{"formula": "PbCuGe2O6", "sg": "Pbca", "xc": "r2SCAN+U", "remark": "the magnetic order is undecided", "net magnetic moment μ [μB/atom]": 0.00}
{"formula": "monoclinic WMoO6", "sg": "Pc, no. 7", "xc": "r2SCAN+U", "net magnetic moment μ [μB/atom]": 0.00}